Simulation summary

Task: estimate the LDA on r²SCAN+rVV10 geometries result for a wurtzite Al<sub>0.67</sub>Sc<sub>0.33</sub>N(0001) capacitor with Ru(0001) electrodes under short-circuit boundary conditions (8 cation planes thick, ordered alloy with zigzag chains of the rarer cation, hcp Ru strained to fit the film, abrupt single-domain model, with 2/3 N added for each outermost cation at its top interface, polarized away from the top interface) (remark: not checked against measurements; includes any change in the interface's reconstruction).
Answer: energy change from the stoichiometric interface (relative to N2 at 0 K, uncorrected) 0.14 eV per N added

Task: estimate the LDA on r²SCAN+rVV10 geometries result for a shorted capacitor of wurtzite AlN (0001) between Ru(0001) electrodes (8 cation planes thick, hcp Ru strained to fit the film, abrupt single-domain model, with 2/3 N added for each outermost cation at its top interface, polarized away from the top interface) (remark: not checked against measurements; includes any change in the interface's reconstruction).
Answer: energy change from the stoichiometric interface (relative to N2 at 0 K, uncorrected) -0.12 eV per N added